Crystal  Space group  Case  lab value  Method  Result
Al$_2$Co$_{15}$Th$_2$  R$\bar{3}$m, No. 166  -  -  r2SCAN  ρ$_{calc}$ 9.27 g/cc; E$_{compound}$ − E$_{competing}$ phases 35 meV per atom; atomization energy per atom 4.86 eV atom⁻¹; density of states at the Fermi level 0.64 per eV per atom
CoGe$_2$O$_6$Rb  P$\bar{3}$1m, No. 162  -  -  r2SCAN+rVV10  ρ$_{calc}$ 4.59 g/cc; atomization energy per atom 4.94 eV atom⁻¹
post-perovskite CaO$_3$Pt  -  -  -  PBE  ρ$_{calc}$ 7.99 g/cc; E$_{compound}$ − E$_{competing}$ phases 12 meV per atom; atomization energy per atom 4.94 eV atom⁻¹
AcAl$_2$Ni  Cmcm, No. 63  -  -  r2SCAN  ρ$_{calc}$ 6.64 g/cc; E$_{compound}$ − E$_{competing}$ phases -9 meV per atom; atomization energy per atom 4.38 eV atom⁻¹; density of states at the Fermi level 0.47 per eV per atom
B$_2$Co$_2$HfOs  P6/mmm, No. 191  -  -  r2SCAN  ρ$_{calc}$ 12.86 g/cc; E$_{compound}$ − E$_{competing}$ phases 67 meV per atom; atomization energy per atom 6.52 eV atom⁻¹; density of states at the Fermi level 0.44 per eV per atom
MgN$_4$TiV$_2$  Pmma, No. 51  -  -  r2SCAN  ρ$_{calc}$ 5.37 g/cc; atomization energy per atom 5.81 eV atom⁻¹; density of states at the Fermi level 0.03 per eV per atom
Al$_2$O$_8$PV  I$\bar{4}$, No. 82  -  -  r2SCAN+U  ρ$_{calc}$ 2.11 g/cc; E$_{compound}$ − E$_{competing}$ phases 26 meV per atom
Ba$_2$CoO$_6$Sb  C2/m, No. 12  -  -  r2SCAN+U  ρ$_{calc}$ 6.62 g/cc; E$_{compound}$ − E$_{competing}$ phases -9 meV per atom
TlInSi2Se6  P1  -  -  r2SCAN+rVV10  ρ$_{calc}$ 5.21 g/cc; atomization energy per atom 3.66 eV atom⁻¹
B$_3$CaPt$_6$  P$\bar{6}$m2, No. 187  -  -  r2SCAN  ρ$_{calc}$ 13.24 g/cc; atomization energy per atom 6.02 eV atom⁻¹; density of states at the Fermi level 0.29 per eV per atom
Ba$_2$O$_4$Re  I4/mmm, No. 139  -  -  r2SCAN  ρ$_{calc}$ 7.99 g/cc; E$_{compound}$ − E$_{competing}$ phases 32 meV per atom; atomization energy per atom 5.74 eV atom⁻¹
CoFeO$_4$V  Cm, No. 8  -  -  r2SCAN  ρ$_{calc}$ 5.23 g/cc; atomization energy per atom 5.53 eV atom⁻¹
Cs$_3$F$_6$La  R$\bar{3}$, No. 148  -  -  r2SCAN  ρ$_{calc}$ 3.88 g/cc; atomization energy per atom 4.63 eV atom⁻¹
CuFe$_3$O$_8$Sb$_2$  R$\bar{3}$m, No. 166  -  -  r2SCAN  ρ$_{calc}$ 5.55 g/cc; atomization energy per atom 4.64 eV atom⁻¹
I$_2$SeTeV$_2$  Imm2, No. 44  -  -  r2SCAN+rVV10  ρ$_{calc}$ 5.71 g/cc; E$_{compound}$ − E$_{competing}$ phases 60 meV per atom; atomization energy per atom 3.73 eV atom⁻¹
Li5ZnGeAs  P-6m2  no spin  -  r2SCAN  ρ$_{calc}$ 3.22 g/cc; atomization energy per atom 2.62 eV atom⁻¹; density of states at the Fermi level 0.05 per eV per atom
CaMn$_2$N$_3$  P3$_1$12, No. 151  -  -  r2SCAN  ρ$_{calc}$ 5.02 g/cc; E$_{compound}$ − E$_{competing}$ phases 119 meV per atom; atomization energy per atom 4.48 eV atom⁻¹; density of states at the Fermi level 0.06 per eV per atom
CaO$_6$SbV  P3, No. 143  -  -  r2SCAN  ρ$_{calc}$ 4.52 g/cc; E$_{compound}$ − E$_{competing}$ phases 88 meV per atom; atomization energy per atom 5.28 eV atom⁻¹
IrLiSn$_2$  Fm$\bar{3}$m, No. 225  -  -  PBE  ρ$_{calc}$ 10.07 g/cc; E$_{compound}$ − E$_{competing}$ phases 62 meV per atom; atomization energy per atom 4.09 eV atom⁻¹; density of states at the Fermi level 0.38 per eV per atom
Li2Mn(NH2)N  P-421m  -  -  r2SCAN+rVV10  ρ$_{calc}$ 2.76 g/cc; E$_{compound}$ − E$_{competing}$ phases 52 meV per atom; atomization energy per atom 3.56 eV atom⁻¹
CuSnU  P6$_3$/mmc, No. 194  -  -  PBE  ρ$_{calc}$ 11.51 g/cc; E$_{compound}$ − E$_{competing}$ phases 23 meV per atom; atomization energy per atom 4.37 eV atom⁻¹; density of states at the Fermi level 1.24 per eV per atom
strontium tellurite (SrTeO$_3$)  P2$_1$3, No. 198  -  SrTeO3 (phase not stated): density 4.82 g/cm³  r2SCAN  ρ$_{calc}$ 4.87 g/cc; E$_{compound}$ − E$_{competing}$ phases 40 meV per atom; atomization energy per atom 4.58 eV atom⁻¹
KLaO$_2$  R$\bar{3}$m, No. 166  -  density 4.68 g/cm³ (α-NaFeO2 type, powder, directly measured, not X-ray density)  r2SCAN  ρ$_{calc}$ 4.69 g/cc; E$_{compound}$ − E$_{competing}$ phases -126 meV per atom; atomization energy per atom 5.48 eV atom⁻¹
CaNiO$_6$Se$_2$  P2$_1$/m, No. 11  -  -  r2SCAN+U  ρ$_{calc}$ 4.60 g/cc; E$_{compound}$ − E$_{competing}$ phases 36 meV per atom
B$_4$FeTa  Cmmm, No. 65  -  -  r2SCAN  ρ$_{calc}$ 9.42 g/cc; E$_{compound}$ − E$_{competing}$ phases 154 meV per atom; atomization energy per atom 6.57 eV atom⁻¹; density of states at the Fermi level 0.29 per eV per atom
Tl4Pb3Te2Se3  R-3m  -  -  r2SCAN+rVV10  ρ$_{calc}$ 8.23 g/cc; E$_{compound}$ − E$_{competing}$ phases 34 meV per atom; atomization energy per atom 3.12 eV atom⁻¹
Rb8EuTe5  I-4  -  -  PBE  ρ$_{calc}$ 3.28 g/cc; E$_{compound}$ − E$_{competing}$ phases 64 meV per atom; atomization energy per atom 2.49 eV atom⁻¹
Tl3W2Br9  Cm  -  -  r2SCAN+rVV10  ρ$_{calc}$ 6.84 g/cc; E$_{compound}$ − E$_{competing}$ phases 31 meV per atom; atomization energy per atom 3.37 eV atom⁻¹
LS2 (Li$_2$Si$_2$O$_5$)  C222$_1$, No. 20  -  Li2Si2O5 (Cc): density 2.454 g/cm³  r2SCAN  ρ$_{calc}$ 2.59 g/cc; E$_{compound}$ − E$_{competing}$ phases 53 meV per atom; atomization energy per atom 5.75 eV atom⁻¹
discandium carbide (Sc$_2$C)  P6$_3$mc, No. 186  -  -  r2SCAN+rVV10  ρ$_{calc}$ 3.18 g/cc; E$_{compound}$ − E$_{competing}$ phases 16 meV per atom; atomization energy per atom 5.95 eV atom⁻¹; density of states at the Fermi level 0.16 per eV per atom
AgF$_6$FeRb$_2$  Fm$\bar{3}$m, No. 225  -  -  r2SCAN  ρ$_{calc}$ 4.59 g/cc; E$_{compound}$ − E$_{competing}$ phases -18 meV per atom; atomization energy per atom 4.00 eV atom⁻¹
flinkite (AsH$_4$Mn$_3$O$_8$)  -  -  density 3.87 g/cm³ (flinkite, single crystal, measured specific gravity)  r2SCAN+U  ρ$_{calc}$ 3.69 g/cc; E$_{compound}$ − E$_{competing}$ phases -8 meV per atom